Simulation summary

| crystal | case | functional | remark | frozen-geometry removal energy E_rem of neutral HfS [eV] |
|---|---|---|---|---|
| reconstructed bare m-HfO2 (001) doped with S on O sites (8.5 nm⁻²) | recoil ejection of HfS from the surface, kick along the outward normal to the group HfS as a whole with ligands that it shared with its neighbours, which has 2 Hf-O, 3 Hf-S and 1 S-Hf bonds to the surface and whose Hf lies 1.38 Å below the highest atom, 1.06 nm² cell at 0 K | r2SCAN+rVV10 on r2SCAN geometries | not checked against measurements | 15.21 |